PBEsol predicts that Na<sub>2</sub>O<sub>3</sub>Pt in C2/m, No. 12 (remark: doubtful) has a harmonic average of the effective mass of holes over crystal directions of 1.768 m0. r²SCAN predicts that Ba<sub>2</sub>Zn<sub>3</sub> in R-3m, No. 166 has a formation energy per atom of -0.11 eV per atom.